DFT results

Compound & Symmetry & System & Theory & Ionisation energy [eV] \\
\hline
BaCuAs & P213 & (001) surface, 6.6 Å film & HSE06 hybrid DFT & 3.07 \\
Ga3Al2As5 (100) surface & I-4m2 & film thickness 6.0 Å & DFT-LDA & 5.32 \\